Simulation summary

gaseous [Cu(OAc)]2 / PBE0-D3(BJ) / dipole moment 0.00 D / HOMO energy -6.03 eV / theoretical HOMO-LUMO gap 5.44 eV / zero-point energy 276.3 kJ/mol / standard entropy at 298 K 458 J/(mol K) / harmonic wavenumber of the strongest infrared band 1630 cm-1